DFT results

formula, case, functional, remark, result
amorphous InGaZnO4, "Zn atom (bonded to 4 O; 3.39 Å from the defect) at interstitial H (charge -1; as a hydroxyl; nearest metals Ga at 2.7 Å, In at 2.8 Å, In at 2.8 Å, Zn at 2.9 Å and In at 2.9 Å)", LAK on r2SCAN geometries, "such values missed their lab check; a learned potential made the glass; it may ionize in a larger cell; metals trap two of the electrons, and in HSE06 such forms are almost never as stable as charge +1", quadrupole coupling C_Q of ⁶⁷Zn 17.3 MHz
amorphous In-Ga-Zn oxide (In:Ga:Zn = 3:1:2), "Zn atom (neighbours O at 1.90, 1.91 and 2.04 Å; H at 1.68 Å; nearest metal Zn at 2.92 Å; 1.68 Å from the defect) at an O vacancy holding one H (charge -1; as H on metal; the missing O was bonded to 3 In and 1 Zn; nearest metals Zn at 1.7 Å, In at 2.1 Å, In at 2.4 Å, In at 2.5 Å and In at 3.5 Å)", r²SCAN, "such values missed their lab check; a learned potential made the glass; it may ionize in a larger cell; metals trap two of the electrons, and in HSE06 such forms are almost never as stable as charge +1", quadrupole coupling C_Q of ⁶⁷Zn -19.1 MHz; field-gradient asymmetry η 0.77
amorphous phase of In-Ga-Zn-O with 1:3:2 cation stoichiometry, "Zn atom (bonded to 5 O; 3.44 Å from the defect) at an O vacancy holding one H (charge -1; as H on metal; the missing O was bonded to 3 Ga; nearest metals Ga at 1.6 Å, Ga at 1.8 Å, Ga at 2.1 Å, Ga at 3.4 Å and Ga at 3.6 Å)", r²SCAN, "such values missed their lab check; a learned potential made the glass; metals trap two of the electrons, and in HSE06 such forms are almost never as stable as charge +1", quadrupole coupling C_Q of ⁶⁷Zn -18.8 MHz; field-gradient asymmetry η 0.63
amorphous oxide of In and Zn in the atomic ratio 1:1, "Zn atom (bonded to 4 O; 3.73 Å from the defect) at an O vacancy (charge +2; the missing O was bonded to 2 In and 1 Zn; nearest metals In at 2.0 Å, In at 2.1 Å, Zn at 2.8 Å, Zn at 3.3 Å and Zn at 3.5 Å)", HSE06 on r2SCAN geometries, such values missed their lab check; a learned potential made the glass, quadrupole coupling C_Q of ⁶⁷Zn -18.4 MHz